Simulation summary

Within r2SCAN, amorphous Hf41Si11N48 (remark: not checked against measurements; a learned potential made the glass; so fast a quench may leave fewer than a real film has) is found to have a mean number of N neighbors of a Si atom (within 2.2 Å) of 1.1.